First-principles data

Formula & Space group & Functional & Mean distance from the Y site to its 6 nearest neighbours [Å] \\
\hline
ScIn2YN4 & C2/m & r2SCAN meta-GGA & 2.367 \\
monoclinic ScYN$_2$ & C2/m, No. 12 & DFT (PBEsol) & 2.378 \\
β-Y2Si2O7 & C2/m & DFT (PBE) & 2.284 \\
monoclinic Li$_2$YBiS$_4$ & C2/m, No. 12 & DFT (PBEsol) & 2.725 \\